compound  space group  functional  result
monoclinic VAl₄  C2/m, #12  DFT-r2SCAN  ΔEf -0.24 eV atom⁻¹
orthorhombic In₂TiO₅ (indium titanate)  Pnma, #62  perturbation theory for the dielectric response (r2SCAN)  ε∞ (polaron model input) 4.96
Ag4Mg8ZnAl3Te16  P-4m2  DFT-r2SCAN  density 4.53 g cm⁻³; E_compound − E_competing phases 30 meV atom⁻¹; cohesive energy per atom 3.01 eV atom⁻¹; density of states at the Fermi energy 0.38 per eV per atom
tetragonal Mg₈TiHg₇  P4mm, #99  DFT-r2SCAN  shear modulus μ 18 GPa; elastic modulus 50 GPa
monoclinic CsNaMnAs₂O₆  P2₁, #4  r2SCAN+U  K0 37 GPa
orthorhombic Mg₁₄SiTe₁₆  Cmm2, #35  r2SCAN+rVV10  density 3.86 g cm⁻³; E_compound − E_competing phases 37 meV atom⁻¹; cohesive energy per atom 3.16 eV atom⁻¹
tetragonal Sc₂SiAs(110) slab  I4₁/amd, #141  DFT-r2SCAN  E_vac − EF 4.04 eV
monoclinic Cs₂TeCl₂F₄  C2/c, #15  DFT-r2SCAN  density 3.60 g cm⁻³; E_compound − E_competing phases 46 meV atom⁻¹; cohesive energy per atom 3.35 eV atom⁻¹
triclinic Mg₁₁GaSe₈S₄  P1, #1  HSEsol  theoretical Eg^SOC 1.72 eV; density 3.08 g cm⁻³; E_compound − E_competing phases 89 meV atom⁻¹
monoclinic BiMnSbSe₂S₂  P2₁, #4  r2SCAN+rVV10  density 5.79 g cm⁻³; cohesive energy per atom 3.46 eV atom⁻¹
cubic MoAl₄  Im3̄m, #229  DFT-r2SCAN  V/N 20.3 A^3/atom
monoclinic NaCu₂VO₄(101̄) slab  C2/c, #15  DFT-r2SCAN  surface energy per unit area 0.40 J/m²